First-principles data

formula & symmetry & functional & energy above hull [meV/atom] & density [g/cm³] \\
\hline
CoMgO₃ & P1̄, No. 2 & r²SCAN+U & 97 & 4.65 \\